Within N12, the (1 0 0) surface plane of TaB2 (tantalum diboride) (I41/amd) (d_slab = 9.5 Å) (remark: doubtful: it includes the strain energy of another functional's geometry) is found to have a surface formation energy of 3.06 J m⁻². Within AM05, a (1 1 0)-oriented Al2CuNiRu surface (I4mm) (d_slab = 4.2 Å) (remark: doubtful: it includes the strain energy of another functional's geometry) is found to have a surface formation energy of 2.35 J m⁻². Within SG4, a (0 1 0)-oriented HgCd2Se2Te surface (Cm) (d_slab = 8.8 Å) (remark: doubtful: it includes the strain energy of another functional's geometry) is found to have a surface formation energy of 0.21 J m⁻². Within HISS, a (1 1 0)-oriented In5Pt surface (I4/mcm) (d_slab = 7.0 Å) (remark: doubtful: it includes the strain energy of another functional's geometry) is found to have a surface formation energy of 0.61 J m⁻². The (010) surface of Pt5In (Cmmm) (6.0 Å film) was studied in PET-OMAD-S (machine-learned potential), where its surface formation energy equals 2.05 J m⁻². Within PBEsol, a (1 0 0)-oriented CuNa2CsS2 surface (I4/mmm) (d_slab = 9.9 Å) is found to have a surface formation energy of 0.35 J m⁻². Within HSE06, a (1 0 1)-oriented Au4PtY5 surface (P4/mmm) (d_slab = 10.4 Å) (remark: doubtful: it includes the strain energy of another functional's geometry) is found to have a surface formation energy of 1.28 J m⁻². a (1 0 0)-oriented Ru5V3 surface (Pbam) (d_slab = 10.4 Å) was studied in vdW-DF-C09 (remark: doubtful: it includes the strain energy of another functional's geometry), where its surface formation energy equals 3.64 J m⁻². Within r2SCAN+SOC, a (1 1 1)-oriented Rh6Sc2B surface (Fm-3m) (d_slab = 13.7 Å) (remark: doubtful: it includes the strain energy of another functional's geometry) is found to have a surface formation energy of 2.28 J m⁻². Within EAM (force field), a (1 0 0)-oriented Cu2Ni3Co2 surface (I4mm) (d_slab = 3.7 Å) is found to have a surface formation energy of 2.05 J m⁻². Within PBEsol, the (1 1 0) surface plane of NbN (niobium mononitride) (I41md) (d_slab = 7.1 Å) is found to have a surface formation energy of 3.09 J m⁻². Within r2SCAN, a (1 1 0)-oriented Nb2TiCN2 surface (I4/mmm) (d_slab = 8.7 Å) is found to have a surface formation energy of 1.57 J m⁻². Within PBEsol, a (1 1 0)-oriented In2Sc3Te6 surface (C2/m) (d_slab = 11.9 Å) is found to have a surface formation energy of 0.42 J m⁻². The (11-20) surface of CrMo3C2N2 (P3m1) (7.0 Å film) was studied in r2SCAN+rVV10 (remark: doubtful: it includes the strain energy of another functional's geometry), where its surface formation energy equals 3.30 J m⁻². Within r2SCAN, a (1 1 0)-oriented InCuTiMg surface (P4mm) (d_slab = 8.5 Å) is found to have a surface formation energy of 1.19 J m⁻². a (1 1 1)-oriented PdRb2F6 surface (Fm-3m) (d_slab = 4.9 Å) was studied in HSE06, where its surface formation energy equals 0.10 J m⁻². a (1 0 1)-oriented OsRb2O4 surface (I-42m) (d_slab = 15.2 Å) was studied in HSE06, where its surface formation energy equals 0.11 J m⁻². The (010) surface of RhCu5Al6 (Cmmm) (18.9 Å film) was studied in PET-OMat-S (machine-learned potential), where its surface formation energy equals 1.00 J m⁻². Within r2SCAN+SOC, a (1 0 0)-oriented VBaAs2O8 surface (C2/m) (d_slab = 4.1 Å) is found to have a surface formation energy of 1.34 J m⁻². Within r2SCAN, the (1 1 0) surface plane of Ba2YNbO6 (BYNO) (Fm-3m) (d_slab = 11.9 Å) is found to have a surface formation energy of 1.39 J m⁻². a (0 1 0)-oriented NiHfGe surface (Pnma) (d_slab = 5.7 Å) was studied in HSE06 (remark: doubtful: it includes the strain energy of another functional's geometry), where its surface formation energy equals 2.35 J m⁻². Within LDA, a (1 0 0)-oriented Ni2RuW surface (I-4m2) (d_slab = 7.4 Å) (remark: doubtful: it includes the strain energy of another functional's geometry) is found to have a surface formation energy of 3.60 J m⁻². Within PBEsol, a (1 1 0)-oriented Sc4AsSe4 surface (I4/m) (d_slab = 6.0 Å) is found to have a surface formation energy of 1.03 J m⁻². a (0 1 0)-oriented AlRu2Ce2 surface (Cmce) (d_slab = 9.9 Å) was studied in r2SCAN, where its surface formation energy equals 1.32 J m⁻². Within mBEEF, the (110) surface of RhO2 (Pa-3) (6.8 Å film) (remark: doubtful: it includes the strain energy of another functional's geometry) is found to have a surface formation energy of 1.58 J m⁻². Within PET-MAD-S 1.6 (machine-learned potential), the (11-20) surface of In2PAs (P-6m2) (9.7 Å film) is found to have a surface formation energy of 0.53 J m⁻². a (0 1 0)-oriented ZnCd2S2Te surface (Cm) (d_slab = 8.3 Å) was studied in PBEsol, where its surface formation energy equals 0.31 J m⁻². The (11-20) surface of Co3Zn (R-3m) (6.3 Å film) was studied in r2SCAN, where its surface formation energy equals 2.15 J m⁻². Within EAM (force field), a (11-20)-oriented Ni4Pd2Pt surface (R3m) (d_slab = 6.6 Å) is found to have a surface formation energy of 2.01 J m⁻². The (101) surface of HfZr2Ga2 (P4/mbm) (11.5 Å film) was studied in r2SCAN+rVV10, where its surface formation energy equals 2.25 J m⁻². Within MS0, a (10-10)-oriented CrLiSe2 surface (P-3m1) (d_slab = 9.5 Å) (remark: doubtful: it includes the strain energy of another functional's geometry) is found to have a surface formation energy of 0.70 J m⁻². The (010) surface of Ba3Al2GeSi (Imm2) (12.5 Å film) was studied in r2SCAN, where its surface formation energy equals 0.82 J m⁻².